| formula | symmetry | system | functional | remark | result | measured |
|---|---|---|---|---|---|---|
| monoclinic K2ThCl4IBr | Cm | - | DFT-HSE06 | - | formation energy -2.11 eV/atom | - |
| chalcopyrite CuGaSe2 | I-42d | ε_[100] = +1.6%, uniaxial | DFT-r2SCAN | without LO-TO splitting | highest-frequency Γ mode without LO–TO splitting 243 cm⁻¹ | unstrained CuGaSe2 (chalcopyrite, I-42d): highest zone-centre phonon = 273 cm⁻¹ (single crystal, E mode, Raman) |
| rhombohedral C | R-3m | shear strain of +2.4% between the [1-100] and [0001] directions | vdW-DF3-opt1 | doubtful: the cell may not be fully relaxed | strain energy per atom -0.237 meV/atom; shear stress component -0.186 GPa | - |
| Li2Ba2ZrS5 | C2/m | +0.5% biaxial strain in the (001) plane | DFT-r2SCAN | - | softest optical mode frequency at q = 0 (negative if unstable) 19.54 cm⁻¹; average ε∞ 5.348; n_avg (long-wavelength limit, mean over directions) 2.312 | - |